Computed values

When the etch step *YF2 + HF(g) → *YF2-F + H (on 1 O) (HF splitting its H-F bond) on Y<sub>2</sub>O<sub>3</sub>(111) (bixbyite, fluorinated, 3.1 bridging F/nm²) (cell area 1.94 nm²) is calculated with r²SCAN+rVV10 (remark: the product has a lower form), the change in surface-normal dipole per cell with products adsorbed vs. the pre-reaction surface (outward positive) is -0.37 e Å.
When the reaction chd* → cyclo[CH2CHCHCHCHCH]* + H* on Mo(110) precovered with 2.3 acac per nm² (1.75 nm² cell, acac: acetylacetonate, chd: 1,3-cyclohexadiene) is calculated with harmonic transition-state theory on RPBE//rev-vdW-DF2 (remark: the layer has a lower arrangement that the search missed; may be too fast, as any rise to the separated fragments isn't counted; the reactant is unbound in this method, so this means little), the log10 k<sub>fwd</sub> (s⁻¹) at 200 °C is 10.2, the log10 k<sub>fwd</sub> (s⁻¹) at 300 °C is 10.7 and the log10 k<sub>fwd</sub> (s⁻¹) at 400 °C is 11.0.
We ran rev-vdW-DF2 on an ordered monolayer of the carboxylic acid C5H10O2 (R-COOH → RCOO* + H*, R = butyl, H* on a surface anion) on pristine RuO<sub>2</sub>(110) (Γ = 2.55 molecules nm⁻², 1/cell) (remark: r2SCAN+rVV10's magnetism here may be an artefact; without spin, though the layer may be magnetic) and found that its N<sub>gauche</sub> in the tails is 0 per cell, its mean number of adsorbate–substrate bonds is 2 per molecule and its mean bond length between adsorbate O and surface Ru is 2.09 Å.
We ran HSE06-D3(BJ)//r²SCAN+rVV10 with a CCSD(T) cluster correction on the reaction P(SiH3)3(g) + Cl* → P(SiH3)2* + SiH3Cl(g) (exchange with a surface group; the two bonds swap partners) at a surface Ge atom on Cl-terminated Ge(111) (1.25 nm² supercell) (remark: not checked against measurements) and found that its adsorption energy before reaction (negative if bound) is -0.41 eV, its energy of the separated products relative to the separated reactants is -0.17 eV, its ΔE<sub>rxn</sub> from the separated reactants to the adsorbed products, prior to desorption is -0.42 eV and its product desorption energy is 0.25 eV.